{"compound": "Sr2SnO4 (distrontium stannate)", "space_group": "I4/mmm, No. 139", "system": "constrained to the Sr2TiO4 lattice", "method": "PBEsol", "average nearest-neighbour interatomic distance [Å]": 2.090, "Sn-site bond length averaged over the 6 nearest neighbours [Å]": 1.983}
{"compound": "Al3 Ga1 O12 Zn6", "space_group": "Cm, No. 8", "system": "uniaxial strain ∥ [001]: +2%, transverse dimensions constant", "method": "PBE", "average nearest-neighbour interatomic distance [Å]": 1.961, "shortest bond length from Al to its first coordination sphere [Å]": 1.801, "longest center-to-vertex distance in the Al coordination polyhedron [Å]": 2.093}
{"compound": "Cu1 In1 K1", "space_group": "F-43m, No. 216", "system": "constrained to the KPtIn lattice", "method": "PBE", "average nearest-neighbour interatomic distance [Å]": 3.025, "Cu-site bond length averaged over the 8 nearest neighbours [Å]": 3.025}
{"compound": "AuTe2I", "space_group": "Pmma", "system": "-3% biaxial strain in the (001) plane, other dimensions held", "method": "PBEsol", "average nearest-neighbour interatomic distance [Å]": 2.807, "shortest bond length from I to its first coordination sphere [Å]": 3.205, "longest center-to-vertex distance in the I coordination polyhedron [Å]": 3.957}
{"compound": "Hg3 Pb2 Se1 Te4", "space_group": "Imm2, No. 44", "system": "applied [001]–[100] shear of +1.2%", "method": "PBEsol", "average nearest-neighbour interatomic distance [Å]": 2.810, "shortest bond length from Te to its first coordination sphere [Å]": 2.786, "longest center-to-vertex distance in the Te coordination polyhedron [Å]": 3.373}
{"compound": "O6 Os2 Rb1", "space_group": "Fd-3m, No. 227", "system": "(001) biaxial strain, ε∥ = +3%, ε⊥ = 0", "method": "PBEsol", "average nearest-neighbour interatomic distance [Å]": 2.065, "shortest bond length from Rb to its first coordination sphere [Å]": 3.159, "longest center-to-vertex distance in the Rb coordination polyhedron [Å]": 3.276}
{"compound": "NiAs-type molybdenum mononitride", "system": "applied [0001]–[11-20] shear of +3%", "method": "PBEsol", "average nearest-neighbour interatomic distance [Å]": 2.130, "shortest bond length from N to its first coordination sphere [Å]": 2.130, "longest center-to-vertex distance in the N coordination polyhedron [Å]": 2.185}
{"compound": "Hf1 S4 Zr1", "space_group": "P2/m, No. 10", "system": "applied [010]–[100] shear of +4.5%", "method": "PBE+D3(BJ)", "average nearest-neighbour interatomic distance [Å]": 2.537, "shortest bond length from S to its first coordination sphere [Å]": 2.534, "longest center-to-vertex distance in the S coordination polyhedron [Å]": 2.557}
{"compound": "C1 Si7", "space_group": "P-43m, No. 215", "system": "applied [110]–[001] shear of +1.8%", "method": "PBEsol", "average nearest-neighbour interatomic distance [Å]": 2.118, "shortest bond length from C to its first coordination sphere [Å]": 1.993, "longest center-to-vertex distance in the C coordination polyhedron [Å]": 2.009}
{"compound": "Al1 C1 Nb2", "space_group": "P6_3/mmc, No. 194", "system": "constrained to the Zr2AlC lattice", "method": "r2SCAN", "average nearest-neighbour interatomic distance [Å]": 2.472, "Nb-site bond length averaged over the 3 nearest neighbours [Å]": 2.259}
{"compound": "GaN (gallium mononitride)", "system": "(11-20) biaxial strain, ε∥ = +3%, ε⊥ = 0", "method": "PBE", "average nearest-neighbour interatomic distance [Å]": 1.997, "shortest bond length from Ga to its first coordination sphere [Å]": 1.997, "longest center-to-vertex distance in the Ga coordination polyhedron [Å]": 2.026}
{"compound": "Fe5 W3", "space_group": "Im-3m, No. 229", "method": "PBE", "average nearest-neighbour interatomic distance [Å]": 2.574, "lattice constant a [Å]": 5.944, "Fe-site bond length averaged over the 8 nearest neighbours [Å]": 2.574}